Computed values

copper (#225), Al-C pair (Al on Cu's site and interstitial C), 108-site cell, d_pair = 1.98 Å, 4 host neighbors in common, CN(C–Cu) = 5; r2SCAN; closest C-Cu contact 1.89 Å